Simulation summary

We ran transition-state theory on HSE06-D3(BJ)//r2SCAN+rVV10 on the reaction O-Si(OEt)3* + H2O + H2O → O-Si(OH)(OEt)2* + EtOH + H2O (co-reactant's ligand exchange; following O-H* + Si(OEt)4 → O-Si(OEt)3* + EtOH; the grafted Si is bonded to one O of the surface) on α-cristobalite SiO2(101) with 4.9 single silanols per nm² (1.63 nm² cell) (remark: r2SCAN+rVV10 missed its lab check on barriers; a lower path may exist) and found that its log10 of the rate constant in s⁻¹ from the adsorbed state at 100 °C is -8.7, its log10 of the rate constant in s⁻¹ from the adsorbed state at 200 °C is -4.5, its log10 of the rate constant in s⁻¹ from the adsorbed state at 300 °C is -1.7 and its log10 of the rate constant in s⁻¹ from the adsorbed state at 400 °C is 0.2.

When the reaction N-Zr(NMe2)3* + NH3 → N-Zr(NH2)(NMe2)2* + HNMe2 (co-reactant's ligand exchange; following N-H* + Zr(NMe2)4 → N-Zr(NMe2)3* + HNMe2; the grafted Zr is bonded to one NH and one NH2 of the surface) on β-Si₃N₄(0001) surface with 6.0 NH₂/nm² and 6.0 NH/nm² (1.50 nm² cell) is calculated with transition-state theory on RPBE//r2SCAN+rVV10 (remark: r2SCAN+rVV10 missed its lab check on barriers), the log10 of the rate constant in s⁻¹ from the adsorbed state at 300 °C is 2.2 and the log10 of the rate constant in s⁻¹ from the adsorbed state at 400 °C is 3.6.